Simulation summary

Zn$_{2}$Sn$_{2}$AsP$_{3}$ in #5 | derived from a search for surface states (r2SCAN) (remark: may differ on a face or cut of like energy) | surface-to-bulk band gap ratio (semilocal DFT) 71 %
CuCdGaS$_{3}$ in #9 | derived from a search for surface states (r2SCAN+rVV10) (remark: may differ on a face or cut of like energy) | surface-to-bulk band gap ratio (semilocal DFT) 100 %
Ba$_{2}$YAlTe$_{5}$ in #36 | derived from a search for surface states (r2SCAN+rVV10) | surface-to-bulk band gap ratio (semilocal DFT) 51 %
Sr$_{2}$Si$_{5}$N$_{8}$ in #31 | derived from a search for surface states (r2SCAN) | surface-to-bulk band gap ratio (semilocal DFT) 72 %
CaB$_{2}$C$_{6}$ in #42 | derived from a search for surface states (r2SCAN) (remark: may differ on a face or cut of like energy) | surface-to-bulk band gap ratio (semilocal DFT) 0.00 %
InSiS$_{3}$ in #148 | derived from a search for surface states (r2SCAN+rVV10) | surface-to-bulk band gap ratio (semilocal DFT) 100 %
strontium magnesium tungstate in #87 | derived from a search for surface states (r2SCAN) (remark: may differ on a face or cut of like energy) | surface-to-bulk band gap ratio (semilocal DFT) 85 %
BeGeAsP in Cc | derived from a search for surface states (r2SCAN) | surface-to-bulk band gap ratio (semilocal DFT) 57 %
Ca3Al2P4 in C2/c | derived from a search for surface states (r2SCAN) | surface-to-bulk band gap ratio (semilocal DFT) 100 %
gamma-tin nitride | derived from a search for surface states (r2SCAN) (remark: may differ on a face or cut of like energy) | surface-to-bulk band gap ratio (semilocal DFT) 8 %
sulvanite-type copper vanadium selenide | derived from a search for surface states (r2SCAN) | surface-to-bulk band gap ratio (semilocal DFT) 81 %
calcite lutetium borate | derived from a search for surface states (r2SCAN) | surface-to-bulk band gap ratio (semilocal DFT) 86 %